When monoclinic potassium hexaiodorhenate in P2₁/c (at 300 kelvin) is calculated with r2SCAN+rVV10, the 50% quantile of the κ_L-weighted phonon frequency distribution for a 100 nm grain size is 17 cm-1 and the 90% quantile of the κ_L-weighted phonon frequency distribution for a 100 nm grain size is 82 cm-1.